DFT results

Compound & Case & Functional & Remark & Transition level above valence band of monolayer MoS2 (+2/+1) [eV] \\
\hline
substitutional S on the O site near the interface of amorphous HfO2 on monolayer MoS2 & site in the amorphous HfO2 film, 5.5 Å off interface 2, CN = 3 (Hf) & TASK & one site in one model; one charge is only metastable; not converged with the cell's size; its depth differs with its charge; the same calculation in HSE06 missed its lab check & 2.31 \\